Simulation summary

Formula & Symmetry & Case & Method & Remark & Result \\
\hline
tetragonal CsRu$_2$P$_2$ & I4/mmm & - & r2SCAN meta-GGA & - & atomic volume 22.9 Å^3/atom \\
chalcopyrite AgInTe$_2$ & - & iodine dopant on a tellurium site, 1 in 16 & r2SCAN meta-GGA & doubtful & substitutional energy 0.56 eV \\
cubic Zr$_7$In & Fm$\bar{3}$m & neutral interstitial hydrogen atom, 32-atom cell, In-rich & r2SCAN meta-GGA & - & defect formation enthalpy ΔH$_f$ -0.83 eV \\
orthorhombic YCo$_2$In & Pmma & - & vdW-DF2 & - & DOS within ~0.4 eV of E$_F$ 1.228 states/eV per atom; spin polarisation near the Fermi level -48.46 %; maximum local spin moment 1.387 Bohr magnetons \\
Pb5SnSe5S & Pm & - & PET-OMat-S (machine-learned potential) & - & ΔH$_f$ -0.54 eV/atom \\
tetragonal Ag$_4$Al$_5$ & I4/mmm & - & DFT (PBEsol) & - & computed bandgap 0.00 eV \\
MgZr3N & Pm-3m & As substituting for N, 1 in 8 & DFT (PBEsol) & - & DOS within ~0.4 eV of E$_F$ 0.613 states/eV per atom \\
Ti3Ni2 & P4/mmm & (110) surface, 8.4 Å film & r2SCAN meta-GGA & - & DOS within ~0.2 eV of E$_F$ 0.852 states/eV per atom \\
orthorhombic SiBi$_3$O$_7$ & C222$_1$ & - & DFT (PBEsol) & - & ΔH$_f$ -1.57 eV/atom \\
orthorhombic Ru$_2$Ni$_3$Al$_5$ & Cmmm & - & PET-OMat-S (machine-learned potential) & - & atomic volume 12.7 Å^3/atom \\
tetragonal ScFeSi & P4/nmm & neutral scandium self-interstitial, 24-atom cell & DFT-LDA & - & DOS within ~0.4 eV of E$_F$ 0.775 states/eV per atom \\
Ti2FePt & P4/mmm & (110) surface, 10.1 Å film & HSE06 hybrid DFT & - & DOS within ~0.2 eV of E$_F$ 0.587 states/eV per atom \\
Ru2Pt5AgAl7 & Cm & Ge substituting for Al (site 4 of 7), 1 in 21 & r2SCAN+SOC & doubtful: it includes the strain energy of another functional's geometry & substitutional energy 0.70 eV \\
Zn3S2Se & Pm & - & r2SCAN meta-GGA & - & unit-cell edge length a 6.714 angstrom; length of lattice vector b 3.876 angstrom; lattice constant c 9.490 angstrom \\
rhombohedral SnGe$_5$Si$_8$ & R3m & neutral interstitial hydrogen atom, 42-atom cell, from the pure elements & DFT-LDA & doubtful: it includes the strain energy of another functional's geometry & defect formation enthalpy ΔH$_f$ 1.14 eV \\
Sr3Ag2In9 & C2/m & neutral In-on-Sr antisite (17-fold site), 28-atom cell, from the pure elements & DFT (PBEsol) & - & defect formation enthalpy ΔH$_f$ 2.11 eV \\